First-principles data

- rhombohedral Ba4N2FBr (space group R-3m, #166), C_{N}, 1 in 8: vdW-DF2 (remark: doubtful: it includes the strain energy of another functional's geometry) substitution energy 3.1 eV
- hexagonal LiBaBi (space group P63/mmc, #194), Sn_{Bi}, 1 in 8: WC substitution energy 1.2 eV
- triclinic Y2C3N6 (space group P-1, #2), Au_{Y}, 1 in 6: WC (remark: doubtful: it includes the strain energy of another functional's geometry) substitution energy 9.6 eV
- coulsonite (FeV2O4), Ti_{V}, 1 in 8: r2SCAN meta-GGA substitution energy -1.4 eV